{"compound": "MgZnFe2F10", "space_group": "C2", "method": "WC", "remark": "not the ground state", "net moment [μB/atom]": 0.71}